Simulation summary

- YPdZn4 (space group F-43m), Ta substituting for Y, 1 in 4: LDA (remark: doubtful: it includes the strain energy of another functional's geometry) substitution energy E_sub 2.03 eV